Calculated properties

Compound; Space group; Case; Theory; Remark; Substitution energy E_sub [eV]
SbAsS3; Pnma, No. 62; Se_S (2-fold site), substituted fraction x = 1/24; DFT (LDA); doubtful: it includes the strain energy of another functional's geometry; 0.5
SnV2TaS8; P2/m, No. 10; In_V (site 2 of 2), substituted fraction x = 1/4; DFT (LDA); doubtful: it includes the strain energy of another functional's geometry; 1.8
B4PAsSb2; Pmm2; Se substituting for As, 1 in 8; DFT (LDA); doubtful: it includes the strain energy of another functional's geometry; 1.1
PtN2; Pa-3; Pb substituting for Pt, 1 in 16; DFT-r2SCAN; -; 2.9
Al3InSc2N6; Pmm2, No. 25; O_N (next to 4 Al and 2 In), substituted fraction x = 1/24; DFT-r2SCAN; doubtful; -2.2
ordered Cd0.75Hg0.25Te; I-42m, No. 121; Bi_Te, substituted fraction x = 1/16; optPBE-vdW; doubtful: it includes the strain energy of another functional's geometry; 1.5
4H(a)-tantalum diselenide; -; Sb_Ta (site 1 of 3), substituted fraction x = 1/12; DFT-PBEsol; doubtful: it includes the strain energy of another functional's geometry; 3.7
CuPdCa2P2; P-6m2, No. 187; Pt_Pd, substituted fraction x = 1/4; DFT-PBEsol; -; -0.3
Sc3S4; P-1, No. 2; O_S (5-fold site), substituted fraction x = 1/16; r2SCAN+D3(BJ); doubtful: it includes the strain energy of another functional's geometry; -1.1
magnesium orthovanadate; Cmce, No. 64; Ca_Mg (site 2 of 2), substituted fraction x = 1/6; DFT-HSE06; -; -0.4
La12In3Ga; P4/mmm; Hf substituting for La (site 3 of 5), 1 in 24; r2SCAN+SOC; doubtful: it includes the strain energy of another functional's geometry; 1.0
W2NCl8; P-1; S substituting for Cl (site 4 of 4), 1 in 24; DFT-HSE06; doubtful: it includes the strain energy of another functional's geometry; 1.0